{"compound": "β-Ga2O3", "space_group": "C2/m", "system": "Ca on Ga's site next to Cl on O's site, charge +1, spin 1/2, on the O site with 3 Ga at a mean 1.91 Å and the Ga site with 6 O at a mean 2.00 Å, about C1 symmetry, nucleus: Ga with 6 O at 1.92 to 2.07 Å, 2.07 Å from the atom with the most spin", "method": "HSE06", "remark": "the isotropic part lacks core polarization", "⁶⁹Ga principal hyperfine coupling constant (smallest in magnitude) [MHz]": -45.3, "⁶⁹Ga A-tensor eigenvalue of intermediate magnitude [MHz]": -45.8, "gallium-69 hyperfine parameter along the principal axis of strongest coupling [MHz]": -47.4}
{"compound": "wurtzite GaN", "system": "S on the N site next to Li on the Ga site, charge 0, spin 1/2, about Cs symmetry, nucleus: Ga with 4 N at 1.94 to 1.95 Å, 3.52 Å from the atom with the most spin", "method": "HSE06", "remark": "the isotropic part lacks core polarization", "⁶⁹Ga principal hyperfine coupling constant (smallest in magnitude) [MHz]": -8.60, "⁶⁹Ga A-tensor eigenvalue of intermediate magnitude [MHz]": -9.85, "gallium-69 hyperfine parameter along the principal axis of strongest coupling [MHz]": -10.1}